First-principles data

PBE run on rhombohedral CoAg (space group R-3m, no. 166), (11-20) slab, 8.1 Å film finished: surface energy = 1.02 J/m²
r²SCAN+D4 run on spinel MgIn2O4 finished: hole mass (harmonic mean over directions) = 1.420 m_e
PBE run on rhombohedral B2NP (space group R3m, no. 160), (11-20) slab, 5.8 Å film finished: calculated smallest direct gap = 1.178 eV
PBE run on rhombohedral Sc2InAl2N5 (space group R3m, no. 160), zinc dopant on an aluminum site (site 2 of 2), 1 in 8 finished: net spin moment of the cell = 1.001 μB, largest spin moment on one atom = 0.129 μB
r2SCAN run on tetragonal SrCu2Sb2 (space group P4/nmm, no. 129), (110) slab, 4.5 Å film finished: density of states within about 0.2 eV of the Fermi level = 0.374 states/eV per atom
HSE06@PBE run on trigonal Cd3MgZn2O6 (space group P31m, no. 157), (10-10) slab, 10.1 Å film finished: calculated band gap = 2.29 eV
r²SCAN+rVV10 run on PdTeSe (space group P3m1), S substituting for Se, 1 in 9 finished: density of states within about 0.4 eV of the Fermi level = 0.403 states/eV per atom
PBEsol run on BaSrZrTiO6 (space group Pmm2) finished: hole mass (harmonic mean over directions) = 1.312 m_e, highest zone-centre vibration of the computed cell = 781.3 cm⁻¹
PBE run on rhombohedral ordered Si0.5Ge2.5N4 (space group R-3m, no. 166) finished: mean electronic relative permittivity = 6.723
PBE run on PtNiSi2 (space group Pmc21), (010) surface, 17.6 Å film finished: work function = 4.70 eV
PBE run on cubic ordered SnAs0.25P0.75 (space group Pm-3m, no. 221) finished: bulk modulus = 71 GPa
PBEsol run on orthorhombic Zn3PbSn2As3P3 (space group Pmm2, no. 25) finished: density of states within about 0.4 eV of the Fermi level = 0.062 states/eV per atom
PBE run on monoclinic HfZrMo2S8 (space group Pm, no. 6) (remark: doubtful: it includes the strain energy of another functional's geometry) finished: formation energy = -1.08 eV per atom
r2SCAN run on WGeSi (space group Ibam), (100) surface, 4.0 Å film finished: work function = 4.85 eV
LDA run on rhombohedral BiSbTe3 (space group R3m, no. 160), lead dopant on a bismuth site, 1 in 7 finished: calculated gap between filled and empty levels = 0.000 eV
HSE06 run on trigonal WMoSe2Te2 (space group P3m1, no. 156) finished: calculated widest gap near the Fermi level = 1.158 eV, calculated gap between filled and empty levels = 1.158 eV